First-principles data

compound & space group & system & method & result \\
\hline
Li2CuCl3 & P-3m1 & at 6 GPa & PBEsol0 & theoretical energy band gap 5.67 eV \\
AgAl & P-6m2, no. 187 & - & MACE-MPA-0 (machine-learned potential) & heat of formation -0.05 eV/atom \\